r2SCAN predicts that the (135) surface of YbNiIn2 (Cmcm) (remark: on (135), next to Ni and Yb) has an energy of CH4's fragments side by side in r2SCAN of -0.13 eV.

r2SCAN predicts that the CoGaSc₂(110) surface (No. 225) (remark: on (110), next to Co and Sc) has an energy of CH4's fragments side by side in r2SCAN of -1.48 eV.

r2SCAN gives the N₆Sr₃Ti₂Zr(001) surface (No. 59) (remark: on (001), C next to Sr, H to N) an energy of CH4's fragments side by side in r2SCAN of 0.12 eV.

r2SCAN gives the (11-21) surface of TaWGe (P-62m) (remark: on the WGe side of (11−21), C next to W, H to Ta and W) an energy of CH4's fragments side by side in r2SCAN of -0.65 eV.

r2SCAN predicts that the GeNiYb(101) surface (No. 62) (remark: on (101), nearest to Ni and Yb) has an energy of CH4's fragments side by side in r2SCAN of 0.28 eV.

r2SCAN predicts that the (110) surface of Nd2O3 (Ia-3) (remark: on (110), C next to Nd, H to O) has an energy of CH4's fragments side by side in r2SCAN of -0.67 eV.

r2SCAN gives the AsKReTe₇W₅(001) surface (No. 1) (remark: on the K side of (001), C next to Re, H to As and Re) an energy of CH4's fragments side by side in r2SCAN of 0.55 eV.

r2SCAN gives the InIrNd(11-21) surface (No. 189) (remark: on the IrIn side of (11−21), C next to Ir, H to Ir and Nd) an energy of CH4's fragments side by side in r2SCAN of 0.03 eV.

r2SCAN predicts that the GeLaRu(001) surface (No. 129) (remark: on (001), next to La) has an energy of CH4's fragments side by side in r2SCAN of 0.48 eV.

r2SCAN predicts that the B20 cobalt monosilicide(100) surface (No. 198) (remark: on (100), nearest to Co) has an energy of CH4's fragments side by side in r2SCAN of 0.41 eV.

r2SCAN gives the KTe₈W₆(10-11) surface (No. 148) (remark: on (10−11), C next to W, H to Te and W) an energy of CH4's fragments side by side in r2SCAN of 0.87 eV.

r2SCAN gives the (111) surface of Sc4Ir7As6 (Im-3m) (remark: on (111), C next to Sc, H to Ir) an energy of CH4's fragments side by side in r2SCAN of 0.23 eV.

r2SCAN gives the GaIrTb(101) surface (No. 62) (remark: on (101), nearest to Ir and Tb) an energy of CH4's fragments side by side in r2SCAN of -0.20 eV.

r2SCAN gives the InIrTh(11-21) surface (No. 189) (remark: on the ThIr side of (11−21), nearest to Ir and Th) an energy of CH4's fragments side by side in r2SCAN of 0.29 eV.

r2SCAN predicts that the N₂TaTi(10-14) surface (No. 166) (remark: on (10−14), C next to Ta, H to N) has an energy of CH4's fragments side by side in r2SCAN of 0.65 eV.

r2SCAN predicts that the CoGe₂Yb(110) surface (No. 63) (remark: on (110), nearest to Ge and Yb) has an energy of CH4's fragments side by side in r2SCAN of 0.82 eV.

r2SCAN gives the In₂LuNi(010) surface (No. 63) (remark: on (010), C next to Lu, H to In and Lu) an energy of CH4's fragments side by side in r2SCAN of 0.44 eV.

r2SCAN gives the strontium oxide(11-28) surface (No. 194) (remark: on (11−28), C next to Sr, H to O) an energy of CH4's fragments side by side in r2SCAN of -0.02 eV.

r2SCAN gives the IrO₆Sr₂V(001) surface (No. 87) (remark: on (001), C next to Sr and V, H to O) an energy of CH4's fragments side by side in r2SCAN of -0.28 eV.

r2SCAN gives the (110) surface of ZrRuTe (F-43m) (remark: on (110), next to Ru and Zr) an energy of CH4's fragments side by side in r2SCAN of -0.35 eV.

r2SCAN gives the La₇Nb(111) surface (No. 225) (remark: on the La3Nb side of (111), C next to La, H to La and Nb) an energy of CH4's fragments side by side in r2SCAN of -0.86 eV.

r2SCAN gives the Ir₁₄Mo₁₀Ru₁₅Zn₂₁(001) surface (No. 12) (remark: on the first side of (001), nearest to Ru) an energy of CH4's fragments side by side in r2SCAN of 0.19 eV.

r2SCAN gives the As₆Ca₆Cu₅Ni(11-22) surface (No. 189) (remark: on the NiCu2As3 side of (11−22), next to Ca and Ni) an energy of CH4's fragments side by side in r2SCAN of -0.45 eV.

r2SCAN gives the In₂NiPr(135) surface (No. 63) (remark: on (135), next to Ni and Pr) an energy of CH4's fragments side by side in r2SCAN of 0.01 eV.